Computed values

hybrid DFT (HSE06) predicts that Ru_{Mg} in tetragonal magnesium zinc selenide MgZnSe2 (P-4m2) (alloy with an ordered atomic arrangement) has a closest ruthenium–selenium distance, charge state -1 of 2.53 Å and a ruthenium displacement from the lattice site in the -1 charge state of 0.01 Å.